{"compound": "Al2V3HfC2", "space_group": "P3m1, #156", "method": "GAM", "remark": "doubtful: it includes the strain energy of another functional's geometry", "ΔHf [eV atom⁻¹]": -0.24}
{"compound": "Mn2SSe2", "space_group": "R-3m, #166", "method": "r2SCAN-L", "remark": "doubtful: it includes the strain energy of another functional's geometry", "ΔHf [eV atom⁻¹]": -0.64}
{"compound": "In4Sb3Se", "space_group": "Cmmm, #65", "method": "AM05", "remark": "doubtful: it includes the strain energy of another functional's geometry", "ΔHf [eV atom⁻¹]": -0.11}
{"compound": "ZrNb2Se4Te2", "space_group": "P-3m1, #164", "method": "r²SCAN", "remark": "doubtful: it includes the strain energy of another functional's geometry", "ΔHf [eV atom⁻¹]": -0.98}
{"compound": "InTlKF7", "space_group": "Imma, #74", "system": "0% unlike-species pairs, Imm2 ordering", "method": "r²SCAN", "ΔHf [eV atom⁻¹]": -2.57}
{"compound": "SrCu2GeTe4", "space_group": "I-42m", "method": "SevenNet-l3i5 (machine-learned potential)", "ΔHf [eV atom⁻¹]": -0.43}
{"compound": "SnSe (stannous selenide)", "space_group": "F-43m, #216", "lab value": "SnSe (Pnma): formation enthalpy = -21.7 kcal/mol (298 K, hot-zone calorimetry)", "method": "LDA", "remark": "doubtful: it includes the strain energy of another functional's geometry", "ΔHf [eV atom⁻¹]": -0.06}
{"compound": "Ir2Ti", "space_group": "Fd-3m, #227", "method": "OFR2", "ΔHf [eV atom⁻¹]": -0.38}
{"compound": "IrCu", "space_group": "Pm-3m", "method": "optB88-vdW", "ΔHf [eV atom⁻¹]": 0.29}
{"compound": "NbTeSe", "space_group": "P-3m1, #164", "method": "r2SCAN+D3(BJ)", "ΔHf [eV atom⁻¹]": -0.71}
{"compound": "InGa4As4Sb", "space_group": "Cm", "method": "PBEsol", "ΔHf [eV atom⁻¹]": -0.24}
{"compound": "NbTa3C4", "space_group": "Fmm2, #42", "method": "rMS-RPBEl", "remark": "doubtful: it includes the strain energy of another functional's geometry", "ΔHf [eV atom⁻¹]": -0.18}
{"compound": "Ag2LiPd4", "space_group": "Immm, #71", "method": "SevenNet-0 (machine-learned potential)", "ΔHf [eV atom⁻¹]": -0.16}
{"compound": "MnPdO4", "space_group": "C2/m", "method": "vdW-DF2", "remark": "doubtful: it includes the strain energy of another functional's geometry", "ΔHf [eV atom⁻¹]": -1.17}
{"compound": "C42H24N16S2", "space_group": "P-1, #2", "method": "r2SCAN+rVV10", "ΔHf [eV atom⁻¹]": 0.13}
{"compound": "Ni2P (dinickel phosphide)", "space_group": "P4_2/mnm, #136", "lab value": "Ni2P (P-62m): formation enthalpy = -44 kcal/mol (298 K)", "method": "RPA@r2SCAN", "ΔHf [eV atom⁻¹]": -0.01}